Ti substituting for Si at the (114)[1-10] symmetric tilt grain boundary in C11b WSi2, substituting for Si 0.2 Å from the boundary plane, one solute atom per 0.82 nm² / r2SCAN (remark: not checked against measurements) / solute binding energy relative to a substitutional site in bulk WSi2, negative if bound -1.48 eV